## MoSi2(10-11) surface reaction MoF3* → MoF2* + F* (hexagonal crystal structure, Si-terminated slab)
harmonic transition-state theory on optB88-vdW//rev-vdW-DF2 results
remark: the same calculation in rev-vdW-DF2 missed its lab check on barriers; the saddle has no imaginary mode on a rigid slab; the barrier may be too low, as DFT didn't follow the whole path; the barrier may be far too high, as the path may not begin at the reactant's lowest pose; the path may not begin at the reactant's pose
lg(k_rev/s⁻¹) at 300 °C, site-normalised, unit coverages: 2.7

## TiSi2 (Fddd), dissolved Mg, rich limits set by the pure elements or spontaneous vacancies, ignoring other compounds
optB86b-vdW on r2SCAN geometries results
remark: the same calculation in r2SCAN missed its lab check
activation energy for Si-vacancy-mediated diffusion at equilibrium under Ti-rich conditions, referenced to the most stable site: 2.31 eV
Q (V_Si mechanism, equilibrium, Si-rich, from the most stable site): 3.44 eV

## amorphous gallium zinc oxide with an atomic Ga:Zn ratio of 5:1, Ga atom (bonded to 5 O at 1.85 to 2.05 Å), non-defective cell, melt-quench realization 1
r2SCAN with semicore states results
remark: such values missed their lab check; a learned potential made the glass
⁷¹Ga NMR quadrupolar coupling parameter C_Q: -10.5 MHz

## change from octahedral [GeF2(OH)2(H2O)2] (S = 0) to trigonal bipyramidal [GeF2(OH)2(H2O)] (S = 0) in aqueous medium, mass-balanced with liquid-phase water
PBE0-D3(BJ)/SMD//B3LYP-D4 with no outer waters results
remark: not checked against measurements
standard Gibbs energy change at 25 °C: -21.7 kJ/mol

## amorphous Si3N4 with 4.3 NH2 and 4.3 NH per nm², reaction [C4H8O]* + Ru(tmm)(CO)3 → [C4H8O]Ru(tmm)(CO)2* + CO (Ru(tmm)(CO)3 = tricarbonyl(trimethylenemethane)ruthenium) at a full inhibitor layer of butanal (bound by butanal → C4H8O*; 0.9 per nm²), 1.16 nm² cell, gas at 10 Pa
transition-state theory on rev-vdW-DF2//r2SCAN+rVV10 results
remark: not checked against measurements; a spectator ligand has slipped on or left its metal; its edge-sharing tetrahedra may be unusually reactive; one patch of a glass that a learned potential made; the slab has a lower form; with estimated vibrations
log10 of the net turnover frequency in s⁻¹ at 150 °C, neglecting competing reactions: -28.5
log10 of the net turnover frequency in s⁻¹ at 250 °C, neglecting competing reactions: -23.1
log10 of the net turnover frequency in s⁻¹ at 350 °C, neglecting competing reactions: -19.4

## H loss from adsorbed Mo(NH)Cl4 to give MoNCl4* and H* on β-Mo2N(001) with Mo/N termination
r2SCAN+rVV10//rev-vdW-DF2 results
remark: the same calculation in rev-vdW-DF2 missed its lab check; only an estimate, as no saddle converged; further bonds break past the saddle
activation energy (Ea) relative to the adsorbed reactant state: 1.78 eV

## the transition state of the gas-phase protolysis GaF3 + HCl → GaClF2 + HF, singlet path
ωB97X-D3(BJ) results
Ga···F separation in the bond undergoing cleavage: 1.86 Å
Mayer bond order of the breaking Ga–F bond: 0.69
H···Cl separation in the bond undergoing cleavage: 1.44 Å
Mayer bond order of the breaking H–Cl bond: 0.66
distance between the Ga and Cl atoms of the bond being made: 2.36 Å
Mayer bond order (MBO) of the Ga–Cl bond being formed: 0.58

## a-InGaZnO4 cooled at a rate of 270 × 10¹² K/s, O atom (neighbours Ga at 1.87 Å (which has 4 O), Zn at 1.98 Å (4 O), Zn at 2.07 Å (4 O), In at 2.20 Å (6 O)), quenched, defect-free, sample ID 1, 1 eV broadening applied, energy calibrant: measured ZnO peak
r2SCAN with a full core hole results
remark: such values missed their lab check; a learned potential made the glass
photon energy at which the O K-edge absorption cross section first reaches 0.25 Mb: 532.42 eV
normalized first moment of the O K-edge XAS spectrum over 528–548 eV: 538.45 eV
O K-edge XANES peak energy (peak 1 of 2): 534.4 eV
O K-edge XAS peak position (peak 2 of 2): 538.2 eV